Simulation summary

## NiAl (Pm-3m, cubic), exchange of a host Al atom with a neighboring Al vacancy, 2.86 Å hop along (1, 0, 0) in fractional coordinates
RPBE results
remark: not checked against measurements
migration energy E_m: 1.29 eV

## amorphous InGaZnO4 (cooled at 270 K/ps), O atom (bonded to 1 Ga and 3 Zn; 3.94 Å from the defect) at interstitial H (charge +1; as a hydroxyl; nearest metals Ga at 2.3 Å, Zn at 2.5 Å, Zn at 2.6 Å, Ga at 2.6 Å and Zn at 2.8 Å)
r2SCAN results
remark: such values missed their lab check; a learned potential made the glass; includes a lasting rearrangement of the glass
oxygen-17 quadrupolar coupling C_Q: -2.91 MHz
quadrupole asymmetry parameter η: 0.88

## a-Ga-Zn-O (cation ratio Ga:Zn = 1:2), O atom (bonded to 1 Ga and 3 Zn; 2.76 Å from the defect) at interstitial H (charge -1; as a hydroxyl; nearest metals Ga at 2.3 Å, Zn at 2.4 Å, Ga at 2.7 Å, Ga at 2.8 Å and Zn at 2.9 Å)
r2SCAN results
remark: not checked against measurements; a learned potential made the glass; metals trap two of the electrons, and in HSE06 such forms are almost never as stable as charge +1; without the cell's charged background, about 0.2 eV higher per unit of positive charge; with the core hole its sign may differ
initial-state O 1s binding energy relative to the average for oxygen in the defect-free film: 0.30 eV
initial-state chemical shift of the O 1s XPS binding energy from the same atom's defect-free value: 0.13 eV

## wurtzite AlN, Si substituting for N (Si_N), charge +1, spin 1, about Cs symmetry, nucleus: Al with 4 N at 1.86 to 1.93 Å, 4.7 Å from the atom with the most spin, mean of 2 alike
HSE06 results
remark: the isotropic part lacks core polarization
isotropic component of the aluminum-27 hyperfine interaction: 5.53 MHz
²⁷Al anisotropic hyperfine constant b (A∥ = a + 2b): 0.97 MHz

## wurtzite Al0.75Sc0.25N with Mg on 2.08% of the cation sites and O on 2.08% of the anion sites, zero external stress, random alloy modelled by one Al35Sc12MgN47O SQS, no domain walls
r2SCAN+rVV10 results
clamped-ion piezoelectric constant e33: -0.48 C/m²
internal-relaxation part of the piezoelectric stress coefficient e33: 2.79 C/m²
unrelaxed-ion elastic constant C33: 385 GPa

## a single Ru adatom on Cu(111) with Au in a quarter of its top layer
transition-state theory on r2SCAN+rVV10 results
remark: not checked against measurements; the added element's arrangement is assumed
per-path rate constant for hopping in the lowest-barrier direction at 25 °C: 7.9e+06 s⁻¹
per-path rate constant for hopping in the lowest-barrier direction at 100 °C: 1e+08 s⁻¹
per-path rate constant for hopping in the lowest-barrier direction at 250 °C: 1.9e+09 s⁻¹
per-path rate constant for hopping in the lowest-barrier direction at 400 °C: 9.9e+09 s⁻¹

## anatase TiO2 (I41/amd), Mg on Ti's site next to N on O's site, in its lowest form at each charge
r2SCAN results
remark: the pair may not be bound; not checked against measurements
min eig(P_ij), elastic dipole tensor, q = -3, E_F − E_VBM = 0 (positive for expansion): 2.4 eV
median eigenvalue of P_ij for q = -3 and E_F = E_v (positive = lattice expansion): 13.8 eV
elastic dipole tensor, max. principal value (q = -3, E_F at VBM, > 0 for expansion): 17.0 eV

## gaseous Zr(SH)4⁻, doublet, anion of: tetrakis(sulfanyl)zirconium
ωB97X-D3(BJ) results
zero-point energy E_ZP: 0.952 eV

## a-HfO2/a-SiO2 stack, Si atom (bonded to 4 O at 1.61 to 1.64 Å; 5.6 Å from the defect's centre; 5.3 Å into the amorphous SiO2 from the interface) at interstitial H (charge -1; 3.0 Å into the amorphous SiO2 from the interface) in a stack
HSE06 ΔSCF results
remark: atoms' shifts narrowly missed their lab check; one small model of the interface; includes a wider rearrangement of the stack; the frozen core made Si's shifts 12% too large in test molecules
E_B − ⟨E_B⟩ for Si 2p (average taken inside the amorphous SiO2 without the defect): 0.03 eV

## gas-phase reaction GeMe3(NEt2) → GeMe3(NHEt) + C2H4
PBE0-D3(BJ) results
remark: not checked against measurements
ΔrH(298 K): 85.5 kJ/mol
ΔS(298 K, 1 bar) for the reaction: 171 J/(mol K)

## cleavage of the Si–O bond by aqueous OH⁻ in the Si(OH)3-OSiH3 cluster model of SiO2, 1 further explicit water, etchant at 1 mol/L, associative path
PBE0-D3(BJ)/SMD//B3LYP-D4 results
remark: this method missed its lab check; with so few waters the separated reactants lie too high, so the etchant seems too reactive
Gibbs free energy of activation ΔG‡ at 25 °C for the greatest climb from the reactants or any previously reached minimum: 53.8 kJ/mol
decadic logarithm of the Eyring–Polanyi rate per bond in s⁻¹ at 25 °C with etchant at 1 mol dm⁻³: 3.4

## EI fragmentation SeCl + e⁻ → Cl⁺ + Se + 2e⁻ in the gas phase
B2GP-PLYP-D3(BJ)//ωB97X-D3(BJ) results
remark: not checked against measurements
thermochemical reaction threshold ΔE(0 K): 15.50 eV

## amorphous SiO2 with 4.1 OH/nm², (1-ethyl-1,4-cyclohexadiene)(ethylbenzene)ruthenium adsorbed on a full inhibitor layer of bis(dimethylamino)dimethylsilane (bound by SiMe2(NMe2)2 + H* → SiC4H12N* + C2H7N; 2.1 per nm²), less one molecule per cell,, surface cell area 1.45 nm²
rev-vdW-DF2//r2SCAN+rVV10 results
remark: not checked against measurements; one patch of a glass that a learned potential made; the reference layer relaxed to a lower form; the slab has a lower form
molecular adsorption energy, E(surface + molecule) − E(surface) − E(molecule): -0.96 eV

## the gas-phase reaction Sn(iPr)(NMe2)3 + HF → SnF(NMe2)3 + C3H8
ωB97M(2)//PBE0-D3(BJ) results
remark: not checked against measurements; the barrier from the reactants' complex may be much higher
ΔH‡ (298 K), one step, relative to separated reactants: 92.5 kJ/mol

## the reaction Mo(NH2)Cl* + H* → Mo(NH2)* + HCl* on Mo/N-terminated β-Mo2N(001)
harmonic transition-state theory on optB88-vdW//rev-vdW-DF2 results
remark: the same calculation in rev-vdW-DF2 missed its lab check on barriers; the saddle is only one stage's, and another may be higher; DFT didn't follow the whole path
log10(k_rev/s⁻¹) at 300 °C, per site at unit coverages: 9.9

## H-atom loss on electron ionization of gaseous Co(O)H (products: CoO⁺ + H + 2 e⁻)
PBE0-D3(BJ)//ωB97X-D3(BJ) results
remark: not checked against measurements
thermochemical reaction threshold ΔE(0 K): 11.05 eV